MnSeTe, sheet by r2SCAN+rVV10 → E_f -0.46 eV per atom
MoPt (Pmma) by RPA@r2SCAN → E_f -0.39 eV per atom
Ni5CuSb2 (R-3m) by PET-OMat-S (machine-learned potential) → E_f -0.09 eV per atom
In2AlGaSe6 (R3m), 1 + 1 superlattice by DFT-LDA (remark: doubtful: it includes the strain energy of another functional's geometry) → E_f -0.60 eV per atom
Li4SiGeTe6 (Pmm2), 1 + 1 superlattice by DFT (r2SCAN) → E_f -0.61 eV per atom
LaZrMn4 (F-43m), 1 + 1 superlattice by SOGGA (remark: doubtful: it includes the strain energy of another functional's geometry) → E_f 0.14 eV per atom
ZnCd5S2Te4 (P3m1) by MS2 (remark: doubtful: it includes the strain energy of another functional's geometry) → E_f -0.45 eV per atom
HfTiNi3CuGa2 (P3m1), 2 + 2 superlattice by DFT (PBEsol) → E_f -0.51 eV per atom